DFT results

Al2SSe2 (space group #44), (010) slab, 11.3 Å thick by DFT-LDA => VBM depth below vacuum 6.4 eV